Calculated properties

formula  symmetry  method  DOS at the Fermi level [per eV per atom]
Y6MnAs2  P-62m  r2SCAN+rVV10  0.31
ZrTi2PtN  P4/mmm  r²SCAN  0.61
La4Cu3Al  Pmm2  r²SCAN  0.93
V2MoRh  P4/mmm  r²SCAN  1.03